Within r2SCAN+rVV10, C₁₄H₁₄MoO₆ (P1̄, triclinic) is found to have a volume of 9.7 Å³/atom.
ScZrCu (I4mm) was studied in DFT (r2SCAN), where its volume equals 19.3 Å³/atom.
Within DFT (r2SCAN), PdTi₁₀Sb₅ (I422, tetragonal) is found to have a volume of 18.1 Å³/atom.
ordered K₁.₅Li₀.₅ZnH₄ (P3̄m1, trigonal) was studied in DFT (r2SCAN), where its volume equals 14.3 Å³/atom.